Computed values

We ran DFT (r2SCAN) on NiGe$_{2}$ (nickel digermanide) in #225 and found that its ΔE$_{f}$ is -0.11 eV/atom.
We ran DFT (r2SCAN) on CsPd$_{3}$Bi$_{5}$ in #183 and found that its magnetic moment is 0.00 μB/atom.
When CsSbP$_{2}$O$_{7}$ in #1 is calculated with DFT (r2SCAN), the magnetic moment is 0.00 μB/atom.
When PbGeF$_{8}$ in #12 is calculated with r2SCANh, the magnetic moment is 0.00 μB/atom.